DFT results

According to DFT-PBEsol, YScAl3N5 in Cm has a mean electron mass of 0.42 electron masses.
According to PBE0@PBE, rhombohedral NaNbO3 in R3c has a computed band gap of 5.32 eV. As measured, NaNbO3 (Pbcm) has a band gap of 3.26 eV.
According to PET-MAD-S 1.6 (machine-learned potential), YIrC2 in Amm2 has an energy of formation of -0.45 eV per atom.
According to DFT-PBEsol, neutral V_{Ge} (site 4 of 5) in ordered Si0.5Ge2.5N4 in Pm (calculated in a cell of 28 atoms) (remark: doubtful) has a largest spin moment on one atom of 0.703 μB.
According to LDA (VWN), ordered W0.5Mo0.5N in Pmc21 has a density of states within about 0.4 eV of the Fermi level of 0.409 states/eV per atom.
According to PBE+D3(BJ), ordered GaTe0.25Se0.5S0.25 in P2/m has a mean spacing of the layers of 8.032 Å.
At the DFT-PBEsol level, ZrPdTe4 in C2/m shows a mean distance from Pd to its 6 nearest neighbours of 2.761 Å and a mean distance from Zr to its 6 nearest neighbours of 2.859 Å.
According to DFT-PBEsol, C_{N} (site 1 of 6) in ordered Hf0.5Zr0.5N in Pm (1-in-12 replacement) has a substitution energy of 1.51 eV.